BaCaPb$_2$O$_6$ (space group #123), on the lattice of BaCaSn2O6 by DFT-r2SCAN => calculated band gap 0.25 eV
Cu2GaAlO4 (space group P2/m), at 10 GPa by PBE+D2 (remark: doubtful) => hole mass (harmonic mean over directions) 0.982 m_e